Simulation summary

Compound; Space group; Theory; Hole eff. mass (directional harmonic avg.) [m_0]; Highest spin magnetic moment among all atomic sites [μB]
LiFeHf2O6; R3; r²SCAN+rVV10; 3.038; 4.064